Calculated properties

1. VLaSrO$_4$ (Cmcm, #63): DFT (PBEsol) bulk modulus K 156 GPa
2. ordered La$_2$Zr$_{1.5}$Ti$_{0.5}$BiSb (C2, #5): PET-OMat-S (machine-learned potential) bulk modulus K 66 GPa
3. WCo3Si4 (R3): PET-OMat-S (machine-learned potential) bulk modulus K 188 GPa
4. Al$_4$AgCu$_3$O$_8$ (R$\bar{3}$m, #166): SevenNet-0 (machine-learned potential) bulk modulus K 163 GPa